DFT results

At the DFT-r2SCAN level, scandium rhodium phosphide (ScRh6P4) in P-6m2, hexagonal shows a formation energy of -0.94 eV atom⁻¹.

According to r2SCAN+rVV10, barium palladium hydride (Ba2PdH6) in C2/m, monoclinic has a formation energy of -0.54 eV atom⁻¹.

At the DFT-r2SCAN level, LuAlF6 in I4/m shows a formation energy of -4.10 eV atom⁻¹.

At the DFT-r2SCAN level, TiTaB4 in P6/mmm shows a formation energy of -0.93 eV atom⁻¹.